{"compound": "BaZn3V2O8(OH)2", "space_group": "R-3m", "method": "hybrid DFT (HSE06)", "ε_inf": 3.58, "refractive index (RI)": 1.89, "birefringence magnitude": 0.023, "reflectance R (hν < Eg)": 0.095, "αel [Å³ per formula unit]": 23.5}
{"compound": "BaCo2(AsO4)2", "space_group": "R-3, rhombohedral", "method": "r2SCAN+U and HSE06", "ε_inf": 3.32, "ionic dielectric constant ε_ion": 7.36, "refractive index (RI)": 1.82, "birefringence magnitude": 0.051, "reflectance R (hν < Eg)": 0.085, "αel [Å³ per formula unit]": 17.8}
{"compound": "Bi2ZnFeO6", "space_group": "R3, rhombohedral", "method": "hybrid DFT (HSE06)", "ε_inf": 7.22, "refractive index (RI)": 2.69, "birefringence magnitude": 0.326, "reflectance R (hν < Eg)": 0.209, "αel [Å³ per formula unit]": 20.4}
{"compound": "Ba3Ti3O6(BO3)2", "space_group": "P-62m", "method": "DFT (r2SCAN)", "remark": "has imaginary modes", "ε_inf": 4.59, "refractive index (RI)": 2.14, "birefringence magnitude": 0.176, "reflectance R (hν < Eg)": 0.132, "αel [Å³ per formula unit]": 33.3, "highest infrared-active longitudinal optical mode frequency [1/cm]": 1375}
{"compound": "MgNb4O10", "space_group": "P1, triclinic", "method": "hybrid DFT (HSE06)", "ε_inf": 6.55, "refractive index (RI)": 2.56, "birefringence magnitude": 0.516, "reflectance R (hν < Eg)": 0.192, "αel [Å³ per formula unit]": 27.5}
{"compound": "NpI3", "space_group": "Cmcm", "method": "hybrid DFT (HSE06)", "ε_inf": 5.40, "refractive index (RI)": 2.32, "birefringence magnitude": 0.374, "reflectance R (hν < Eg)": 0.159, "αel [Å³ per formula unit]": 21.4}
{"compound": "MnInTeO6", "space_group": "Pc, monoclinic", "method": "r2SCAN+U and HSE06", "ε_inf": 4.52, "ionic dielectric constant ε_ion": 8.30, "refractive index (RI)": 2.13, "birefringence magnitude": 0.180, "reflectance R (hν < Eg)": 0.130, "αel [Å³ per formula unit]": 13.5}
{"compound": "Cd3SiO5", "space_group": "P4/nmm, tetragonal", "method": "hybrid DFT (HSE06)", "ε_inf": 3.75, "refractive index (RI)": 1.94, "birefringence magnitude": 0.016, "reflectance R (hν < Eg)": 0.102, "αel [Å³ per formula unit]": 13.3}
{"compound": "Cs2PdC2", "space_group": "P-3m1, trigonal", "method": "DFT (r2SCAN)", "ε_inf": 4.81, "refractive index (RI)": 2.19, "birefringence magnitude": 0.715, "reflectance R (hν < Eg)": 0.139, "αel [Å³ per formula unit]": 19.7, "highest infrared-active longitudinal optical mode frequency [1/cm]": 505}
{"compound": "GaCl2", "space_group": "Pnna", "method": "hybrid DFT (HSE06)", "ε_inf": 3.32, "refractive index (RI)": 1.82, "birefringence magnitude": 0.074, "reflectance R (hν < Eg)": 0.085, "αel [Å³ per formula unit]": 8.21}
{"compound": "cubic GaAs", "method": "hybrid DFT (HSE06)", "ε_inf": 10.8, "refractive index (RI)": 3.29, "birefringence magnitude": 0.000, "reflectance R (hν < Eg)": 0.285, "αel [Å³ per formula unit]": 8.32, "experiment": "electronic permittivity = 10.9 (used at 9-11 um), refractive index = 3.4 (at 1360 nm)"}
{"compound": "SrMn3(PO4)3", "space_group": "Imma", "method": "r2SCAN+U and PBEsol+U", "ε_inf": 4.07, "ionic dielectric constant ε_ion": 5.67, "refractive index (RI)": 2.02, "birefringence magnitude": 0.391, "reflectance R (hν < Eg)": 0.114, "αel [Å³ per formula unit]": 28.7}
{"compound": "PtBe5", "space_group": "F-43m, cubic", "method": "hybrid DFT (HSE06)", "ε_inf": 18.1, "refractive index (RI)": 4.26, "birefringence magnitude": 0.000, "reflectance R (hν < Eg)": 0.384, "αel [Å³ per formula unit]": 10.8}
{"compound": "β-BaZrF6", "method": "hybrid DFT (HSE06)", "ε_inf": 2.36, "refractive index (RI)": 1.54, "birefringence magnitude": 0.018, "reflectance R (hν < Eg)": 0.045, "αel [Å³ per formula unit]": 8.94}
{"compound": "B-Gd2O3", "method": "hybrid DFT (HSE06)", "ε_inf": 4.05, "refractive index (RI)": 2.01, "birefringence magnitude": 0.039, "reflectance R (hν < Eg)": 0.113, "αel [Å³ per formula unit]": 8.71, "experiment": "refractive index = 2.04 (B, at 589 nm); Gd2O3 (Ia-3): electronic permittivity = 4.41 (square of refractive index)"}
{"compound": "hexagonal YGaO3", "space_group": "P63cm, hexagonal", "method": "DFT (r2SCAN)", "ε_inf": 3.90, "ionic dielectric constant ε_ion": 8.45, "refractive index (RI)": 1.98, "birefringence magnitude": 0.004, "reflectance R (hν < Eg)": 0.108, "αel [Å³ per formula unit]": 7.22}